According to r2SCAN meta-GGA, the (100) surface of BaSi2O5 [Pnma] has a surface energy σ of 0.53 J/m2.
According to r2SCAN meta-GGA, ScSbO2 [R-3m, No. 166] has a density ρ of 5.45 g/cm^3, an energy relative to the most stable decomposition products of 180 meV/atom, a crystal binding energy relative to isolated atoms of 5.59 eV/atom and an electronic DOS g(E_F) of 0.11 per eV per atom.
At the r2SCAN+rVV10 level, ScMg2BTe [P4/mmm, No. 123] shows a bulk modulus B of 67 GPa.
According to r2SCAN+rVV10, Pb2O3 [R3c, No. 161] has a G-modulus of 41 GPa and a Young's modulus of elasticity of 109 GPa.
According to r2SCAN meta-GGA, Sc4Pt3Sn [P4/mmm, No. 123] has a calculated band-gap energy of 0.00 eV.
According to HSEsol, Ge5TeSe4 [C2/m, No. 12] has a calculated band-gap energy of 0.19 eV.
At the r2SCAN+rVV10 level, Sr8Bi3AsTe2 [C2, No. 5] shows a calculated band-gap energy of 1.55 eV.
At the HSE06 hybrid DFT level, Ba3Ti2Nb2O12 [R3m, No. 160] shows an average volume per atom of 13.6 Å³/atom.